{"formula": "ZnPbMgS₃", "sg": "P3m1", "xc": "DFT-LDA", "m_e* [m_e]": 0.26}
{"formula": "Ti₂ScKO₆", "sg": "Amm2", "case": "on the lattice of KScZr2O6", "xc": "r2SCAN meta-GGA", "m_e* [m_e]": 2.59}